compound	space group	system	method	remark	result
IrMg3Y4	P4/mmm, No. 123	-	rev-vdW-DF2	-	N(E) within ~0.4 eV of E_F 0.828 states/eV per atom
TiPdAu6	C2/m	Cd substituting for Pd, 1 in 4	r2SCAN meta-GGA	-	substitution energy -0.25 eV
AuGaZr	Pnma, No. 62	(110) facet, 6.9 Å thin film	DFT (PBEsol)	-	E_vac − E_F 4.16 eV
PdRh7	Fm-3m, No. 225	Zn replacing Pd (Zn_Pd), on 1 of 4 sublattice sites	PET-MAD-S 1.6 (machine-learned potential)	-	substitution energy -1.03 eV
Cu2Sb2Se5	-	neutral Se vacancy (V_Se) (next to 2 Cu) in a sheet, 36-atom supercell, referenced to the pure elements	vdW-DF	doubtful: it includes the strain energy of another functional's geometry	defect formation energy 0.43 eV
BaMnSe3Zn	Cmcm, No. 63	S replacing Se (S_Se) (6-fold site), on 1 of 18 sublattice sites	EV93	not the ground state	total magnetic moment per cell 30 Bohr magnetons; maximum spin magnetic moment on a single atom 4.401 Bohr magnetons
Se4V3	C2/m, No. 12	(010) facet, 5.0 Å thin film	DFT (PBEsol)	not the ground state	theoretical band gap 0.00 eV
Mg2Pb3S3Se2	R3m	-	PET-OMAD-S (machine-learned potential)	-	bulk modulus B 57 GPa
HgMgSe2	Cm, No. 8	(010) facet, 4.3 Å thin film	HSE06 hybrid DFT	-	mean nearest-neighbour (NN) spacing 2.526 Å; geometric slab thickness excluding atomic radii 2.705 Å; shortest interatomic contact 2.492 Å
NaO	P63/mmc	-	BLYP+D3(BJ)	-	theoretical largest spacing between adjacent energy levels near the Fermi level 1.914 eV; theoretical energy of the lowest unoccupied state relative to the highest occupied state 1.914 eV
Na2BaMgP2O8	P-3	S substituting for O (5-fold site), 1 in 24	N12-SX	-	theoretical largest spacing between adjacent energy levels near the Fermi level 6.354 eV; theoretical energy of the lowest unoccupied state relative to the highest occupied state 6.354 eV
Au4MgTi	-	(010) film, ~9 Å slab cut parallel to {001} of the tetragonal parent structure, with Ag occupying the outermost Au sites	DFT (PBEsol)	-	mean nearest-neighbour (NN) spacing 2.757 Å; z_max − z_min of the atomic positions 7.336 Å; substituent–host NN distance in the slab 2.806 Å